Calculated properties

| Formula | Space group | System | Functional | Mean density of states in a window of roughly ±0.4 eV centred on E_F [states/eV per atom] | Strain-induced change in total energy [meV atom⁻¹] | Average in-plane normal stress (+ tensile, − compressive) [GPa] |
|---|---|---|---|---|---|---|
| tetragonal Ti8N5 | P-4m2 | (100)-plane biaxial strain: -0.75% | r²SCAN | 0.545 | 1.438 | -2.467 |